Simulation summary

Within r2SCAN, MnGa$_{2}$Se$_{2}$S$_{2}$ [P1] (temp. 300 K) is found to have a frequency below which heat is carried in 100 nm grains (50%) of 50 cm-1 and a frequency below which heat is carried in 100 nm grains (90%) of 90 cm-1. Ni$_{2}$PdO$_{4}$ [Cmmm] (temp. 600 K) was studied in r2SCAN+U, where its frequency below which heat is carried in 100 nm grains (50%) equals 123 cm-1 and its frequency below which heat is carried in 100 nm grains (90%) equals 413 cm-1. Within r2SCAN, SrCaF4 [I41/amd] (at 300 K) is found to have a frequency below which heat is carried in 100 nm grains (50%) of 87 cm-1 and a frequency below which heat is carried in 100 nm grains (90%) of 247 cm-1. Mg$_{30}$NiVO$_{32}$ [P4/mmm] (temp. 300 K) was studied in r2SCAN+U, where its frequency below which heat is carried in 100 nm grains (50%) equals 177 cm-1 and its frequency below which heat is carried in 100 nm grains (90%) equals 392 cm-1. RbCrCl$_{3}$ [C2/c] (temp. 300 K) was studied in r2SCAN+U+rVV10, where its frequency below which heat is carried in 100 nm grains (50%) equals 31 cm-1 and its frequency below which heat is carried in 100 nm grains (90%) equals 116 cm-1. Within r2SCAN, KScH$_{2}$As$_{2}$O$_{8}$ [C2/c] (temp. 300 K) is found to have a frequency below which heat is carried in 100 nm grains (50%) of 86 cm-1 and a frequency below which heat is carried in 100 nm grains (90%) of 351 cm-1. Within r2SCAN+rVV10, Sr$_{4}$SbPO [I4mm] (temp. 300 K) is found to have a frequency below which heat is carried in 100 nm grains (50%) of 66 cm-1 and a frequency below which heat is carried in 100 nm grains (90%) of 299 cm-1. TaSb$_{3}$S$_{8}$ [R-3m] (temp. 300 K) was studied in r2SCAN+rVV10, where its frequency below which heat is carried in 100 nm grains (50%) equals 48 cm-1 and its frequency below which heat is carried in 100 nm grains (90%) equals 107 cm-1. Within r2SCAN+U+rVV10, Sr$_{2}$CrO$_{3}$Br [P4/nmm] (temp. 300 K) is found to have a frequency below which heat is carried in 100 nm grains (50%) of 76 cm-1 and a frequency below which heat is carried in 100 nm grains (90%) of 317 cm-1. Within r2SCAN+rVV10, AgAlTeSe [Cc] (temp. 300 K) is found to have a frequency below which heat is carried in 100 nm grains (50%) of 35 cm-1 and a frequency below which heat is carried in 100 nm grains (90%) of 116 cm-1. Within r2SCAN+U, Y2CoGeO6 [P21/c] (at 600 K) is found to have a frequency below which heat is carried in 100 nm grains (50%) of 83 cm-1 and a frequency below which heat is carried in 100 nm grains (90%) of 275 cm-1. Eu$_{7}$Cl$_{2}$F$_{12}$ [P-6] (temp. 300 K) was studied in r2SCAN, where its frequency below which heat is carried in 100 nm grains (50%) equals 40 cm-1 and its frequency below which heat is carried in 100 nm grains (90%) equals 111 cm-1. B1 aluminium nitride (temp. 600 K) was studied in r2SCAN, where its frequency below which heat is carried in 100 nm grains (50%) equals 332 cm-1 and its frequency below which heat is carried in 100 nm grains (90%) equals 549 cm-1. Within r2SCAN+U, MnIn$_{2}$TiO$_{6}$ [R3] (temp. 600 K) is found to have a frequency below which heat is carried in 100 nm grains (50%) of 73 cm-1 and a frequency below which heat is carried in 100 nm grains (90%) of 173 cm-1. strontium gallium sulfide [Cccm] (temp. 300 K) was studied in r2SCAN, where its frequency below which heat is carried in 100 nm grains (50%) equals 65 cm-1 and its frequency below which heat is carried in 100 nm grains (90%) equals 170 cm-1. Within r2SCAN+U, dicobalt trioxide [Pbca] (temp. 600 K) is found to have a frequency below which heat is carried in 100 nm grains (50%) of 165 cm-1 and a frequency below which heat is carried in 100 nm grains (90%) of 296 cm-1.